DFT results

We ran rev-vdW-DF2 on the band of the C-C stretch of CH3 bonded to C (the lower in wavenumber of 2 such; one mode per cell) at the reacting site after the step O-HfCl3* + iPrOH → O-HfCl2(OiPr)* + HCl (earlier: HfCl4 binds at O-H and loses Cl as HCl) on α-cristobalite SiO₂(101) surface with 4.9 single silanol groups per nm² (cell area 1.6 nm²) (remark: the product may have lower forms) and found that its mean length of the bonds involved in the stretch is 1.523 Å.